Compound & Space group & Method & Remark & Magnetization M [μB per atom] \\
\hline
plutonium germanide (PuGe$_{3}$) & Pm-3m & PBEsol+SOC & not the ground state & 1.00 \\
CrBr2 & Cmc21 & HSE06+D3 & not the ground state & 1.33 \\